Computed values

Task: estimate the r2SCAN+rVV10 with HSE06 band edges result for a film of ScAlN2(010) [Pmc21] [wurtzite (10-10)] on MnF2(100) [P42/mnm].
Answer: valence band offset of ScAlN2 with respect to MnF2 0.72 eV and conduction band offset of ScAlN2 with respect to MnF2 0.11 eV

Task: estimate the r²SCAN result for fluorine in an interstitial site at the interface of a NiSi2(111) film on Si(111) with type-A orientation (areal density 1.95 × 10¹⁴ cm⁻²) (remark: another sort of site lies lower; a nearly equal site gives another shift; a lone dopant may differ; an idealized interface; this method failed its lab check).
Answer: Schottky barrier height for electrons 0.54 eV and Φ_Bp 0.24 eV

Q: What does r2SCAN+rVV10 give for a film of Ba2Nb5O9(001) [P4/mmm] on InSe(0001) [P-6m2]?
A: The shortest film–substrate distance is 3.11 Å and the interfacial dipole is -2.25 eV.

Q: What does r2SCAN+rVV10 give for a film of ZnS(110) [F-43m] on OsSb2(110) [Pnnm]?
A: The ideal work of separation (W_sep) is 0.58 J m-2, the shortest film–substrate distance is 2.62 Å and the interfacial dipole is 0.44 eV.

Q: What does r2SCAN+rVV10 give for a film of MgO(100) [Fm-3m] on Ti(10-10) [P63/mmc] (remark: an idealized interface; this method failed its lab check)?
A: The ion-relaxed inverse interfacial capacitance C_i⁻¹ is -2.1 m²/F and the relaxed-ion EOT penalty is -0.7 Å.

Task: estimate the r2SCAN+rVV10 result for a film of PdTe2(0001) [P-3m1] on CuInO2(11-20) [R-3m].
Answer: shortest film–substrate distance 2.68 Å and interfacial dipole 0.49 eV

Task: estimate the r2SCAN+rVV10 result for P63/mmc PtSb(10-10) on Pm-3m SrHg(100).
Answer: ideal work of separation (W_sep) 1.57 J m-2, shortest film–substrate distance 2.99 Å and contact potential difference 1.66 eV

Task: estimate the r2SCAN+rVV10 with HSE06 band edges result for a film of Sb(01-15) [R-3m] on ZnSnO3(11-20) [R3c] (remark: this method failed a lab check: a barrier's change between two metals on one substrate).
Answer: n-type Schottky barrier -0.03 eV and p-type Schottky barrier 3.18 eV

Task: estimate the r²SCAN result for crystalline Pd3Al on amorphous ZrO2 with 7 O/nm² between them (remark: a learned potential made the glass).
Answer: vacuum work function of the separated metal slab 5.513 eV and unrelaxed W_ad 3.840 J m-2

Task: estimate the r2SCAN+rVV10 result for a film of Nb2B3(010) [Cmcm] on GdNbO4(010) [C2/c] (remark: this method failed a lab check: work of separation).
Answer: ideal work of separation (W_sep) 1.75 J m-2

Q: What does r2SCAN+rVV10 with HSE06 band edges give for I-42d CuGaSe2(103) on I-42d CuInS2(103), fit 3 (remark: not checked against measurements)?
A: The valence band offset of CuGaSe2 with respect to CuInS2 is 0.23 eV and the conduction band offset of CuGaSe2 with respect to CuInS2 is 0.41 eV.

Task: estimate the HSE06 + spin-orbit coupling result for the interface of Al0.4375Ga0.5625As0.375P0.625 with Zn0.9375Mg0.0625S0.125Se0.875, (110) orientation, at the in-plane lattice constant of Al0.75Ga0.25As (remark: this method failed a lab check: barrier for electrons).
Answer: conduction band offset of Zn0.9375Mg0.0625S0.125Se0.875 with respect to Al0.4375Ga0.5625As0.375P0.625 -0.229 eV

Task: estimate the r²SCAN result for the ZrC/Ge(110) interface.
Answer: specific interfacial energy 0.61 J m-2

Task: estimate the r2SCAN with hybrid band edges, after melting in r2SCAN result for an InGaAs2 channel with an amorphous Al0.6Hf0.4O1.7 dielectric (remark: this method failed its lab check).
Answer: conduction band offset of Al0.6Hf0.4O1.7 with respect to InGaAs2 2.966 eV and valence band offset of InGaAs2 with respect to Al0.6Hf0.4O1.7 3.324 eV

Task: estimate the r2SCAN with hybrid band edges result for a ML WSe2 channel with an amorphous Zr0.8Ta0.2O2.1 dielectric (remark: a learned potential made the glass; this method failed its lab check).
Answer: conduction band offset of Zr0.8Ta0.2O2.1 with respect to WSe2 0.844 eV and valence band offset of WSe2 with respect to Zr0.8Ta0.2O2.1 2.943 eV

Task: estimate the r2SCAN+rVV10 result for Rh(001) deposited on MoN(10−10).
Answer: separation work 3.86 J m-2, W_ad (capped at 2γ_metal) 3.86 J m-2, θ_c 75 deg and interfacial separation 1.63 Å

Q: What does r2SCAN+rVV10 with HSE06 band edges give for MoSi2N4 on Mo0.25W0.75Te2?
A: The conduction band offset of MoSi2N4 with respect to Mo0.25W0.75Te2 is -0.043 eV.

Q: What does r2SCAN+rVV10 give for I-43d Bi4Si3O12(110) on F-43m BeSe(110)?
A: The ideal work of separation (W_sep) is 0.78 J m-2, the shortest film–substrate distance is 1.48 Å and the interfacial dipole is -1.38 eV.

Task: estimate the r²SCAN result for the LaPd5/GaN(10-10) interface.
Answer: specific interfacial energy 0.73 J m-2

Task: estimate the r2SCAN+rVV10 with HSE06 band edges result for a film of Ag2GeS3(010) [Cmc21] on C(111) [Fd-3m].
Answer: valence band offset of Ag2GeS3 with respect to C 0.89 eV and conduction band offset of Ag2GeS3 with respect to C -2.80 eV

Task: estimate the r2SCAN with HSE06 band edges result for the MoNi3/GaN(0001) interface (remark: this method failed its lab check).
Answer: n-type Schottky barrier 0.81 eV and p-type Schottky barrier 2.34 eV

Q: What does r2SCAN+rVV10 give for a film of YScO3(110) [Pnma] on Ru(10-11) [P63/mmc] (remark: an idealized interface; this method failed its lab check)?
A: The frozen-ion inverse interfacial capacitance is 0.5 m²/F and the EOT adder in the frozen-ion approximation is 0.2 Å.

Task: estimate the r2SCAN with hybrid band edges result for amorphous La0.8Hf0.2O1.37N0.15 on Si (remark: a learned potential made the glass; this method failed its lab check).
Answer: conduction band offset of La0.8Hf0.2O1.37N0.15 with respect to Si 1.389 eV and valence band offset of Si with respect to La0.8Hf0.2O1.37N0.15 1.575 eV

Q: What does r2SCAN+rVV10 give for a film of LaAlO3(11-20) [R-3c] on PbSe(110) [Fm-3m]?
A: The ideal work of separation (W_sep) is 0.61 J m-2, the shortest film–substrate distance is 2.48 Å and the interfacial dipole is 0.26 eV.